DFT results

compound; symmetry; system; method; remark; result
monoclinic ZrO2; P21/c; La on Zr's site next to a vacancy of O, charge 0, spin 1/2, on the O site with 3 Zr at a mean 2.09 Å, about C1 symmetry, nucleus: Zr with 7 O at 2.04 to 2.29 Å, 3.46 Å from the atom with the most spin; r2SCAN on HSE06 geometries; not checked against measurements; ⁹¹Zr quadrupole coupling constant CQ -22.3 MHz
ZrSiO4; I41/amd; F on O's site next to F on O's site, charge +1, spin 1/2, about C2 symmetry, nucleus: Zr with 6 O at 2.14 to 2.33 Å and 2 F at 2.32 Å, with the most spin; HSE; "not checked against measurements; this charge is never the stable one"; "⁹¹Zr quadrupole coupling constant CQ -30.4 MHz; EFG asymmetry parameter η 0.07"
HfZrO4; Pc; La on Hf's site next to Sc on Hf's site, polar orthorhombic phase, Hf and Zr in alternate (001) planes, charge -1, spin 1/2, about C1 symmetry, nucleus: Zr with 7 O at 2.03 to 2.30 Å, 3.96 Å from the atom with the most spin; HSE; this charge is never the stable one; "⁹¹Zr quadrupole coupling constant CQ 23.8 MHz; EFG asymmetry parameter η 0.33; Voronoi atomic spin population ρ 0.009 electrons; s-projected spin magnetization within the atom's PAW sphere 0.003 electrons; atomic p spin population ρp (PAW sphere) 0.003 electrons; integrated d spin density inside the atomic PAW sphere 0.003 electrons"
monoclinic hafnium dioxide; -; complex formed by a Ti dopant on a Hf site and a Zr dopant on a Hf site, charge +1, spin 1/2, about C1 symmetry, nucleus: Zr with 7 O at 2.03 to 2.24 Å, part of the defect, 2.24 Å from the atom with the most spin; HSE; not checked against measurements; "⁹¹Zr quadrupole coupling constant CQ -36.5 MHz; EFG asymmetry parameter η 0.37"
cubic yttrium(III) oxide; Ia-3; complex formed by a Ca dopant on an Y site and a Zr dopant on an Y site, charge +1, spin 1/2, on the Y site with 6 O at a mean 2.28 Å and the Y site with 6 O at a mean 2.28 Å, about C1 symmetry, nucleus: Zr with 6 O at 2.07 to 2.22 Å, part of the defect, 5.59 Å from the atom with the most spin; HSE; -; "⁹¹Zr quadrupole coupling constant CQ 26.3 MHz; EFG asymmetry parameter η 0.51; Voronoi atomic spin population ρ 0.000 electrons"
α-quartz silicon dioxide; -; complex formed by a Zr dopant on a Si site and an O self-interstitial, charge -1, spin 1/2, about C1 symmetry, nucleus: Zr with 5 O at 1.95 to 2.06 Å, part of the defect, 2.06 Å from the atom with the most spin; DD-PBE0 on HSE06 geometries; -; "⁹¹Zr quadrupole coupling constant CQ -37.4 MHz; Voronoi atomic spin population ρ -0.027 electrons"
wurtzite aluminium nitride; -; complex formed by a Zr dopant on an Al site and an interstitial H atom, charge +1, spin 1/2, about Cs symmetry, nucleus: Zr with 5 N at 2.04 to 2.90 Å and 1 H at 2.09 Å, part of the defect, 2.09 Å from the atom with the most spin; HSE; "this charge is never the stable one; the sign means little, as η is near 1"; "⁹¹Zr quadrupole coupling constant CQ -24.9 MHz; EFG asymmetry parameter η 0.93"